First-principles data

- Cd3MgSeTe3 (Pm), same cell size and shape as MgCd3STe3: PBEsol lowest ω_opt(Γ) (< 0 if imaginary) 23.55 1/cm
- NbTaLi2O6 (Amm2), (001) in-plane biaxial strain of +1%: PBEsol lowest ω_opt(Γ) (< 0 if imaginary) 71.61 1/cm, mean κ_lat (T = 300 K) 4.449 W m-1 K-1, mean phonon thermal conductivity κ_ph at 300 K, excluding phonon-isotope scattering 4.487 W m-1 K-1